DFT results

## gas-phase reaction BCl2(NMe2) → BCl2 + NMe2
ωB97M(2)//PBE0-D3(BJ) results
remark: not checked against measurements
bond strength as the dissociation enthalpy at T = 298 K: 531.5 kJ mol⁻¹

## the gas-phase reaction Si(NMe2)3(NEtMe) → Si(NMe2)3 + NEtMe
PBE0-D3(BJ) results
remark: not checked against measurements
bond strength as the dissociation enthalpy at T = 298 K: 390.1 kJ mol⁻¹
reaction entropy change at 298 K, 1 bar: 228 J/(mol K)

## gas-phase reaction SnH3I → SnH3 + I
ωB97M-V//PBE0-D3(BJ) in PySCF results
bond strength as the dissociation enthalpy at T = 298 K: 257.7 kJ mol⁻¹

## gas-phase reaction Ti(NMe2)4(thf) → Ti(NMe2)4 + THF, thf: tetrahydrofuran
r2SCAN-D4//PBE0-D3(BJ) results
remark: not checked against measurements; a ligand is only loosely held
bond strength as the dissociation enthalpy at T = 298 K: 18.9 kJ mol⁻¹

## gas-phase reaction NiMe2(tmeda) → NiMe(tmeda) + Me, tmeda: tetramethylethylenediamine
ωB97M-V//PBE0-D3(BJ) results
remark: unsure, as CCSD(T) disagrees
bond strength as the dissociation enthalpy at T = 298 K: 193.6 kJ mol⁻¹
reaction Gibbs energy, Δ_rG, at T = 298 K and p = 1 bar: 135 kJ mol⁻¹
reaction Gibbs energy, Δ_rG, at T = 500 K and p = 1 bar: 96 kJ mol⁻¹
reaction Gibbs energy, Δ_rG, at T = 700 K and p = 1 bar: 58 kJ mol⁻¹

## the gas-phase reaction Pd(PF3)4 → Pd(PF3)3 + PF3
ωB97M(2)//PBE0-D3(BJ) results
remark: not checked against measurements
bond strength as the dissociation enthalpy at T = 298 K: 92.5 kJ mol⁻¹

## gas-phase reaction Ti(NHtBu)(NMe2)3 → Ti(NMe2)3 + NHtBu
ωB97M(2)//PBE0-D3(BJ) results
remark: not checked against measurements
bond strength as the dissociation enthalpy at T = 298 K: 369.8 kJ mol⁻¹

## gas-phase reaction MnCp(CO)2(PH3) → MnCp(CO)2 + PH3
r2SCAN-D4//PBE0-D3(BJ) results
remark: this method missed its lab check; a ground state's spin is unsure
bond strength as the dissociation enthalpy at T = 298 K: 170.1 kJ mol⁻¹

## the gas-phase reaction WMeF5 → WF5 + Me
CCSD(T)//PBE0-D3(BJ) results
bond strength as the dissociation enthalpy at T = 298 K: 196.4 kJ mol⁻¹

## gas-phase reaction AlMe3(C2H4) → AlMe3 + C2H4
ωB97M(2)//PBE0-D3(BJ) results
remark: this method missed its lab check; a ligand is only loosely held
bond strength as the dissociation enthalpy at T = 298 K: 29.6 kJ mol⁻¹

## the gas-phase reaction ZnMe(SiH3) → ZnMe + SiH3
PBE0-D3(BJ) results
bond strength as the dissociation enthalpy at T = 298 K: 280.0 kJ mol⁻¹
reaction entropy change at 298 K, 1 bar: 141 J/(mol K)

## the gas-phase reaction InEt3 → InEt2 + Et
ωB97M-V//PBE0-D3(BJ) in PySCF results
remark: not checked against measurements
bond strength as the dissociation enthalpy at T = 298 K: 241.9 kJ mol⁻¹